Calculated properties

r²SCAN+SOC predicts that CsBaCuBr4 (P21/m) has a valence spin splitting of 0.00 meV, a valence spin splitting coefficient α of 0.00 eV Å, a conduction spin splitting of 0.00 meV and a conduction spin splitting coefficient α of 0.00 eV Å.

r²SCAN+SOC predicts that the Cs-Al-Bi compound Cs3Al2Bi3 (P2_1/m) has a valence spin splitting of 0.00 meV, a valence spin splitting coefficient α of 0.00 eV Å, a conduction spin splitting of 0.00 meV and a conduction spin splitting coefficient α of 0.00 eV Å.

r²SCAN+SOC predicts that the sodium lead scandium fluoride NaPbScF6 (P-31c) has a valence spin splitting of 0.00 meV, a valence spin splitting coefficient α of 0.00 eV Å, a conduction spin splitting of 0.00 meV and a conduction spin splitting coefficient α of 0.00 eV Å.

r²SCAN+SOC gives the Cs-K-Au compound CsK2Au3 (P4/mmm) a valence spin splitting of 0.00 meV, a valence spin splitting coefficient α of 0.00 eV Å, a conduction spin splitting of 0.00 meV and a conduction spin splitting coefficient α of 0.00 eV Å.

r²SCAN+SOC gives Cs2CeW3O12 (R-3m) a valence spin splitting of 0.00 meV, a valence spin splitting coefficient α of 0.00 eV Å, a conduction spin splitting of 0.00 meV and a conduction spin splitting coefficient α of 0.00 eV Å.

r²SCAN+SOC gives the rubidium potassium gold antimonide Rb3KAu2Sb2 (Pm) a valence spin splitting of 7 meV, a valence spin splitting coefficient α of 0.05 eV Å, a conduction spin splitting of 0.00 meV and a conduction spin splitting coefficient α of 0.20 eV Å.

r²SCAN+SOC predicts that C15H17NO2S (P-1) has a valence spin splitting of 0.00 meV, a valence spin splitting coefficient α of 0.00 eV Å, a conduction spin splitting of 0.00 meV and a conduction spin splitting coefficient α of 0.00 eV Å.

r²SCAN+SOC gives C17H20ClN (P2_1) a valence spin splitting of 0.00 meV and a conduction spin splitting of 0.00 meV.

r²SCAN+SOC gives the calcium cadmium oxide CaCdO2 (P4/mmm) a valence spin splitting of 0.00 meV, a valence spin splitting coefficient α of 0.00 eV Å, a conduction spin splitting of 0.00 meV and a conduction spin splitting coefficient α of 0.00 eV Å.

r²SCAN+SOC gives the calcium platinum chloride CaPtCl6 (C2/c) a valence spin splitting of 0.00 meV, a valence spin splitting coefficient α of 0.00 eV Å, a conduction spin splitting of 0.00 meV and a conduction spin splitting coefficient α of 0.00 eV Å.

r²SCAN+SOC gives W2SeS3 (Pm) a valence spin splitting of 0.00 meV and a conduction spin splitting of 170 meV.

r²SCAN+SOC predicts that Fr3OI (P6_3/mmc) has a valence spin splitting of 0.00 meV, a valence spin splitting coefficient α of 0.00 eV Å, a conduction spin splitting of 0.00 meV and a conduction spin splitting coefficient α of 0.00 eV Å.

r²SCAN+SOC gives ZnZrCl6 (P-31c) a valence spin splitting of 0.00 meV, a valence spin splitting coefficient α of 0.00 eV Å, a conduction spin splitting of 0.00 meV and a conduction spin splitting coefficient α of 0.00 eV Å.

r²SCAN+SOC predicts that the rubidium tin bromide Rb6SnBr8 (R-3) has a valence spin splitting of 0.00 meV, a valence spin splitting coefficient α of 0.00 eV Å, a conduction split off energy of 0.35 eV, a conduction spin splitting of 0.00 meV and a conduction spin splitting coefficient α of 0.00 eV Å.

r²SCAN+SOC gives RbSb4F13 (I4/m) a valence spin splitting of 0.00 meV, a valence spin splitting coefficient α of 0.00 eV Å, a conduction spin splitting of 0.00 meV and a conduction spin splitting coefficient α of 0.00 eV Å.

r²SCAN+SOC gives the bismuth indium sulfide BiIn2S4 (P4/nnc) a valence spin splitting of 0.00 meV, a valence spin splitting coefficient α of 0.00 eV Å, a conduction spin splitting of 0.00 meV and a conduction spin splitting coefficient α of 0.00 eV Å.

r²SCAN+SOC predicts that C18H7F5 (C2/c) has a valence spin splitting of 0.00 meV, a valence spin splitting coefficient α of 0.00 eV Å, a conduction spin splitting of 0.00 meV and a conduction spin splitting coefficient α of 0.00 eV Å.

r²SCAN+SOC predicts that Sr3P2 (I-42d) has a valence spin splitting of 0.00 meV and a conduction spin splitting of 0.00 meV.

r²SCAN+SOC predicts that the lanthanum indium fluoride LaInF6 (Fm-3m) has a valence spin splitting of 0.00 meV, a valence spin splitting coefficient α of 0.00 eV Å, a conduction spin splitting of 0.00 meV and a conduction spin splitting coefficient α of 0.00 eV Å.

r²SCAN+SOC predicts that La2WTe6O18 (P3c1) has a valence spin splitting of 4 meV, a conduction spin splitting of 11 meV and a conduction spin splitting coefficient α of 0.25 eV Å.

r²SCAN+SOC gives the barium yttrium silver telluride BaYAgTe3 (Cmcm) a valence spin splitting of 0.00 meV, a valence spin splitting coefficient α of 0.00 eV Å, a conduction spin splitting of 0.00 meV and a conduction spin splitting coefficient α of 0.00 eV Å.

r²SCAN+SOC gives Pb4TiO6 (Cc) a valence spin splitting of 16 meV, a conduction spin splitting of 170 meV and a conduction spin splitting coefficient α of 0.76 eV Å.

r²SCAN+SOC predicts that BaZnOS (Cmcm) has a valence spin splitting of 0.00 meV, a valence spin splitting coefficient α of 0.00 eV Å, a conduction spin splitting of 0.00 meV and a conduction spin splitting coefficient α of 0.00 eV Å.

r²SCAN+SOC predicts that FrBi(CO3)2 (C2/c) has a valence spin splitting of 0.00 meV, a valence spin splitting coefficient α of 0.00 eV Å, a conduction spin splitting of 0.00 meV and a conduction spin splitting coefficient α of 0.00 eV Å.

r²SCAN+SOC gives Ba3CdSi2O8 (P-3m1) a valence spin splitting of 0.00 meV, a valence spin splitting coefficient α of 0.00 eV Å, a conduction spin splitting of 0.00 meV and a conduction spin splitting coefficient α of 0.00 eV Å.

r²SCAN+SOC gives itsiite (Ba2CaSi4B2O14) a valence spin splitting of 4 meV and a conduction spin splitting of 0.00 meV.

r²SCAN+SOC gives the tungsten selenide WSe2 (P-6m2) a valence spin splitting of 0.00 meV and a conduction spin splitting of 38 meV.

r²SCAN+SOC predicts that the rubidium potassium cadmium fluoride Rb2KCdF5 (Immm) has a valence spin splitting of 0.00 meV, a valence spin splitting coefficient α of 0.00 eV Å, a conduction spin splitting of 0.00 meV and a conduction spin splitting coefficient α of 0.00 eV Å.

r²SCAN+SOC predicts that the barium magnesium sulfide Ba2MgS3 (Pnma) has a valence spin splitting of 0.00 meV, a valence spin splitting coefficient α of 0.00 eV Å, a conduction spin splitting of 0.00 meV and a conduction spin splitting coefficient α of 0.00 eV Å.

r²SCAN+SOC predicts that KIn(TeO3)2 (Pnma) has a valence spin splitting of 0.00 meV, a valence spin splitting coefficient α of 0.00 eV Å, a conduction spin splitting of 0.00 meV and a conduction spin splitting coefficient α of 0.00 eV Å.

r²SCAN+SOC predicts that CaSeO3 (Pnma) has a valence spin splitting of 0.00 meV, a valence spin splitting coefficient α of 0.00 eV Å, a conduction spin splitting of 0.00 meV and a conduction spin splitting coefficient α of 0.00 eV Å.

r²SCAN+SOC predicts that the sodium mercury fluoride NaHg2F5 (Cmcm) has a valence spin splitting of 0.00 meV, a valence spin splitting coefficient α of 0.00 eV Å, a conduction spin splitting of 0.00 meV and a conduction spin splitting coefficient α of 0.00 eV Å.